We ran r2SCAN+rVV10 on C5H5NCl2 [P21/m] and found that its average atomic basin volume of carbon from Bader analysis is 10.1 Å³, its average atomic basin volume of hydrogen from Bader analysis is 4.8 Å³, its average atomic basin volume of nitrogen from Bader analysis is 12.9 Å³ and its average atomic basin volume of chlorine from Bader analysis is 31.7 Å³. We ran r2SCAN on La2RuPdC [P4/mmm] and found that its average atomic basin volume of lanthanum from Bader analysis is 21.9 Å³, its average atomic basin volume of ruthenium from Bader analysis is 23.1 Å³, its average atomic basin volume of palladium from Bader analysis is 29.3 Å³ and its average atomic basin volume of carbon from Bader analysis is 12.3 Å³. When Yb-124 (Ba2YbCu4O8) is calculated with r2SCAN, the average atomic basin volume of barium from Bader analysis is 22.1 Å³, the average atomic basin volume of ytterbium from Bader analysis is 11.8 Å³, the average atomic basin volume of copper from Bader analysis is 11.1 Å³ and the average atomic basin volume of oxygen from Bader analysis is 12.4 Å³. When Mg2NbPd3 [P4/mmm] is calculated with r2SCAN, the average atomic basin volume of magnesium from Bader analysis is 5.5 Å³, the average atomic basin volume of niobium from Bader analysis is 14.7 Å³ and the average atomic basin volume of palladium from Bader analysis is 22.9 Å³. When C14H10Br3N5O4 [P-1, triclinic] is calculated with r2SCAN+rVV10, the average atomic basin volume of carbon from Bader analysis is 8.8 Å³, the average atomic basin volume of hydrogen from Bader analysis is 3.5 Å³, the average atomic basin volume of oxygen from Bader analysis is 17.6 Å³, the average atomic basin volume of nitrogen from Bader analysis is 14.4 Å³ and the average atomic basin volume of bromine from Bader analysis is 34.3 Å³. We ran r2SCAN on LaMg3Ag2 [P6/mmm, hexagonal] and found that its average atomic basin volume of lanthanum from Bader analysis is 27.3 Å³, its average atomic basin volume of magnesium from Bader analysis is 10.2 Å³ and its average atomic basin volume of silver from Bader analysis is 40.9 Å³. When AgMn3I8 [C2/m, monoclinic] is calculated with r2SCAN+U+rVV10, the average atomic basin volume of silver from Bader analysis is 19.2 Å³, the average atomic basin volume of manganese from Bader analysis is 13.4 Å³ and the average atomic basin volume of iodine from Bader analysis is 42.9 Å³. We ran r2SCAN on HoNiGa2 [Cmcm] and found that its average atomic basin volume of holmium from Bader analysis is 16.1 Å³, its average atomic basin volume of nickel from Bader analysis is 15.7 Å³ and its average atomic basin volume of gallium from Bader analysis is 17.7 Å³. We ran r2SCAN on BaPd2Ga2 [I4/mmm, tetragonal] and found that its average atomic basin volume of barium from Bader analysis is 26.6 Å³, its average atomic basin volume of palladium from Bader analysis is 22.3 Å³ and its average atomic basin volume of gallium from Bader analysis is 19.7 Å³. When Sr2PtGe2 [C2/m, monoclinic] is calculated with r2SCAN, the average atomic basin volume of strontium from Bader analysis is 20.1 Å³, the average atomic basin volume of platinum from Bader analysis is 30.6 Å³ and the average atomic basin volume of germanium from Bader analysis is 29.1 Å³. We ran r2SCAN on HfTiMo [Amm2] and found that its average atomic basin volume of hafnium from Bader analysis is 17.4 Å³, its average atomic basin volume of titanium from Bader analysis is 14.3 Å³ and its average atomic basin volume of molybdenum from Bader analysis is 22.8 Å³. We ran r2SCAN on HfZrTiIr [Imm2] and found that its average atomic basin volume of hafnium from Bader analysis is 16.6 Å³, its average atomic basin volume of zirconium from Bader analysis is 16.7 Å³, its average atomic basin volume of titanium from Bader analysis is 13.2 Å³ and its average atomic basin volume of iridium from Bader analysis is 27.1 Å³. We ran r2SCAN on MgHf2C [P63/mmc, hexagonal] and found that its average atomic basin volume of magnesium from Bader analysis is 11.3 Å³, its average atomic basin volume of hafnium from Bader analysis is 23.6 Å³ and its average atomic basin volume of carbon from Bader analysis is 14.3 Å³. We ran r2SCAN on ordered W0.75Mo0.25B [Imm2, orthorhombic] and found that its average atomic basin volume of tungsten from Bader analysis is 12.8 Å³, its average atomic basin volume of molybdenum from Bader analysis is 12.3 Å³ and its average atomic basin volume of boron from Bader analysis is 8.0 Å³. When Ho2Ti3Si4 [P41212] is calculated with r2SCAN, the average atomic basin volume of holmium from Bader analysis is 15.9 Å³, the average atomic basin volume of titanium from Bader analysis is 11.5 Å³ and the average atomic basin volume of silicon from Bader analysis is 23.2 Å³. We ran r2SCAN on Be2Si2As3P [C2] and found that its average atomic basin volume of beryllium from Bader analysis is 2.5 Å³, its average atomic basin volume of silicon from Bader analysis is 11.8 Å³, its average atomic basin volume of arsenic from Bader analysis is 29.6 Å³ and its average atomic basin volume of phosphorus from Bader analysis is 29.2 Å³. We ran r2SCAN+rVV10 on C15H15ClN4O4 [P-1, triclinic] and found that its average atomic basin volume of carbon from Bader analysis is 9.5 Å³, its average atomic basin volume of hydrogen from Bader analysis is 5.7 Å³, its average atomic basin volume of oxygen from Bader analysis is 16.5 Å³, its average atomic basin volume of nitrogen from Bader analysis is 11.7 Å³ and its average atomic basin volume of chlorine from Bader analysis is 27.4 Å³. When ordered Ba0.5Sr0.5Pd2Ge [P-6m2, hexagonal] is calculated with r2SCAN, the average atomic basin volume of barium from Bader analysis is 28.1 Å³, the average atomic basin volume of strontium from Bader analysis is 20.0 Å³, the average atomic basin volume of palladium from Bader analysis is 22.4 Å³ and the average atomic basin volume of germanium from Bader analysis is 21.6 Å³. We ran r2SCAN on Sn [P6/mmm, hexagonal] and found that its average atomic basin volume of tin from Bader analysis is 27.5 Å³. We ran r2SCAN+rVV10 on Na2CdSnS4 [I-4] and found that its average atomic basin volume of sodium from Bader analysis is 10.5 Å³, its average atomic basin volume of cadmium from Bader analysis is 20.5 Å³, its average atomic basin volume of tin from Bader analysis is 18.4 Å³ and its average atomic basin volume of sulfur from Bader analysis is 36.8 Å³. We ran r2SCAN on Tm2MoO6 [C2/c, monoclinic] and found that its average atomic basin volume of thulium from Bader analysis is 12.0 Å³, its average atomic basin volume of molybdenum from Bader analysis is 9.2 Å³ and its average atomic basin volume of oxygen from Bader analysis is 12.7 Å³. We ran r2SCAN on ScRh3 [P63/mmc] and found that its average atomic basin volume of scandium from Bader analysis is 9.3 Å³ and its average atomic basin volume of rhodium from Bader analysis is 16.7 Å³. We ran r2SCAN on BaCaSi2 [Pmc21] and found that its average atomic basin volume of barium from Bader analysis is 29.4 Å³, its average atomic basin volume of calcium from Bader analysis is 16.8 Å³ and its average atomic basin volume of silicon from Bader analysis is 33.0 Å³. When Pd2PtZn [P4/mmm] is calculated with r2SCAN, the average atomic basin volume of palladium from Bader analysis is 15.0 Å³, the average atomic basin volume of platinum from Bader analysis is 17.8 Å³ and the average atomic basin volume of zinc from Bader analysis is 10.6 Å³. We ran r2SCAN on HfNbSn [P4/nmm] and found that its average atomic basin volume of hafnium from Bader analysis is 17.4 Å³, its average atomic basin volume of niobium from Bader analysis is 17.9 Å³ and its average atomic basin volume of tin from Bader analysis is 27.2 Å³. We ran r2SCAN on Sc8RhGa3 [P63mc, hexagonal] and found that its average atomic basin volume of scandium from Bader analysis is 13.3 Å³, its average atomic basin volume of rhodium from Bader analysis is 36.4 Å³ and its average atomic basin volume of gallium from Bader analysis is 34.3 Å³. We ran r2SCAN+rVV10 on C15H14F3N3O3 [P-1, triclinic] and found that its average atomic basin volume of carbon from Bader analysis is 8.4 Å³, its average atomic basin volume of hydrogen from Bader analysis is 6.6 Å³, its average atomic basin volume of oxygen from Bader analysis is 14.9 Å³, its average atomic basin volume of nitrogen from Bader analysis is 14.4 Å³ and its average atomic basin volume of fluorine from Bader analysis is 15.3 Å³. When Y3P2S [P-3m1, trigonal] is calculated with r2SCAN, the average atomic basin volume of yttrium from Bader analysis is 15.1 Å³, the average atomic basin volume of phosphorus from Bader analysis is 30.2 Å³ and the average atomic basin volume of sulfur from Bader analysis is 28.7 Å³. We ran r2SCAN+rVV10 on AuNb4Te8 [R-3m, rhombohedral] and found that its average atomic basin volume of gold from Bader analysis is 24.5 Å³, its average atomic basin volume of niobium from Bader analysis is 15.6 Å³ and its average atomic basin volume of tellurium from Bader analysis is 34.0 Å³. We ran r2SCAN+rVV10 on Ag4GeTe3 [Cc] and found that its average atomic basin volume of silver from Bader analysis is 21.1 Å³, its average atomic basin volume of germanium from Bader analysis is 20.5 Å³ and its average atomic basin volume of tellurium from Bader analysis is 33.5 Å³. When Gd2Mo2C3 [C2/m] is calculated with r2SCAN, the average atomic basin volume of gadolinium from Bader analysis is 16.7 Å³, the average atomic basin volume of molybdenum from Bader analysis is 16.6 Å³ and the average atomic basin volume of carbon from Bader analysis is 13.1 Å³. When Pt2PdSb [P4/mmm, tetragonal] is calculated with r2SCAN, the average atomic basin volume of platinum from Bader analysis is 17.6 Å³, the average atomic basin volume of palladium from Bader analysis is 14.9 Å³ and the average atomic basin volume of antimony from Bader analysis is 15.9 Å³.